Calculated properties

Within HSE06 at r2SCAN's lattice, the B–F complex (B_Si–Fᵢ) in 4H-silicon carbide (4H polytype, charge 0, Cs symmetry) (remark: the structure may be metastable in r2SCAN) is found to have a F-C bond distance at the defect site of 1.461 Å and a B-F bond distance at the defect site of 1.515 Å.
An F atom (bonded to C; one of 3 alike) of gaseous trifluoroiodomethane (CF3I) (isolated molecule) was studied in r2SCAN+rVV10, where its fluorine–carbon bond length equals 1.33 Å.
An F atom (bonded to C; one of 3 alike) of intact adsorbed CF3COOH on (2×2)-O/Ru(0001) (0.25 ML, hcp hollow) (coverage 0.99 per nm²) was studied in r2SCAN+rVV10, where its fluorine–carbon bond length equals 1.34 Å and its height above the topmost non-hydrogen atom of the adsorbate-free surface equals 4.1 Å.
Within r2SCAN+rVV10, an F atom (bonded to C; one of 4 alike) of intact adsorbed hexafluoroacetylacetone (enol) on bare α-Al2O3(0001) (coverage 0.73 per nm²) (remark: at best metastable, as a reacted form is lower; a bond of the surface opens) is found to have a fluorine–carbon bond length of 1.32 Å and a height above the topmost non-hydrogen atom of the adsorbate-free surface of 4.3 Å.
An F atom (bonded to C) of intact adsorbed CF on bare RuAl(110) (coverage 1.00 per nm²) was studied in r2SCAN+rVV10 (remark: at best metastable, as a reacted form is lower), where its fluorine–carbon bond length equals 1.33 Å and its height above the topmost non-hydrogen atom of the adsorbate-free surface equals 2.6 Å.
Within r2SCAN+rVV10, an F atom (bonded to C; one of 2 alike) of intact adsorbed CHF3 on hydroxylated monoclinic HfO₂(-111) surface (2.3 terminal OH/nm², 2.3 bridging OH/nm²) (coverage 0.76 per nm²) is found to have a fluorine–carbon bond length of 1.32 Å and a height above the topmost non-hydrogen atom of the adsorbate-free surface of 2.3 Å.
An F atom (in C5HF6O2; bonded to C; one of 6 alike) of reacted hexafluoroacetylacetone (enol) (split into C5HF6O2 (on Zr) and H (on O)) on OH-terminated m-ZrO₂(-111) (4.5 bridging OH nm⁻²) (coverage 0.75 per nm²) was studied in r2SCAN+rVV10 (remark: other products may be lower), where its fluorine–carbon bond length equals 1.34 Å and its height above the topmost non-hydrogen atom of the adsorbate-free surface equals 1.7 Å.
Within r2SCAN+rVV10, an F atom (in C2HF3O2; bonded to C; one of 3 alike) of reacted CF3COOH (inserted into a surface Si-Si bond) on (2×1)-reconstructed Si(100) surface with each dimer atom capped by one H (coverage 0.85 per nm²) (remark: other products may be lower) is found to have a fluorine–carbon bond length of 1.35 Å and a height above the topmost non-hydrogen atom of the adsorbate-free surface of 3.8 Å.
An F atom (bonded to C, and to Mo of the surface; one of 3 alike) of intact adsorbed hexafluorobutadiene on Mo(110)-(2×1)-O (θ = 1/2, 3-fold hollow sites) (coverage 0.89 per nm²) was studied in r2SCAN+rVV10 (remark: a bond of the surface opens), where its fluorine–carbon bond length equals 1.43 Å, its bond length between adsorbate F and surface Mo equals 2.37 Å and its height above the topmost non-hydrogen atom of the adsorbate-free surface equals 1.2 Å.
An F atom (in CF2; bonded to C; one of 2 alike) of reacted CF2 (inserted into a surface Ge-Si bond) on Si₀.₅Ge₀.₅(100)-(2×1) slab whose dimer atoms each carry one H (coverage 0.82 per nm²) was studied in r2SCAN+rVV10 (remark: one random arrangement of the alloy; other products may be lower), where its fluorine–carbon bond length equals 1.39 Å and its height above the topmost non-hydrogen atom of the adsorbate-free surface equals 1.9 Å.
An F atom (in C5HF6O2; bonded to C; one of 6 alike) of reacted hexafluoroacetylacetone (enol) (split into C5HF6O2 (on Ti) and H (on O)) on TiO₂(101) (anatase, clean surface) (coverage 0.86 per nm²) was studied in r2SCAN+rVV10 (remark: other products may be lower), where its fluorine–carbon bond length equals 1.35 Å and its height above the topmost non-hydrogen atom of the adsorbate-free surface equals 4.2 Å.
An F atom (bonded to C; one of 2 alike) of gaseous difluoromethane (CH2F2) (isolated molecule) was studied in r2SCAN+rVV10, where its fluorine–carbon bond length equals 1.36 Å.
Within r2SCAN+rVV10, an F atom (bonded to C of the surface; accepting an H bond from O) of reacted XeF2 (split into Xe (with no bond to the surface), F (on Si) and CH3F (with CH3 from the slab, with no bond to the surface)) on α-cristobalite SiO2(101) with 2.4 OSiMe3 and 2.4 OH per nm² (coverage 0.61 per nm²) (remark: one of several forms of this termination; other products may be lower) is found to have a bond length between adsorbate F and surface C of 1.41 Å, a H···acceptor distance of the hydrogen bond accepted from O of 1.81 Å and a height above the topmost non-hydrogen atom of the adsorbate-free surface of -1.9 Å.
Within r2SCAN+rVV10, an F atom (bonded to C; one of 6 alike) of intact adsorbed hexafluoroacetylacetone (enol) on clean Cu(111) (coverage 1.14 per nm²) is found to have a fluorine–carbon bond length of 1.35 Å and a height above the topmost non-hydrogen atom of the adsorbate-free surface of 3.0 Å.